With HISS, we obtain for a (10-10) slab of Al2InP2As (P6_3mc, #186) (d_slab = 3.5 Å) a calculated smallest direct gap of 3.011 eV. Calculations on a film, in (100) orientation, of ordered Cd0.6Zn0.4S (thickness ≈ 8 Å, indexed as {110} in the underlying cubic cell, Te substituted for the outermost S) with sX-LDA yield a calculated smallest direct gap of 1.643 eV.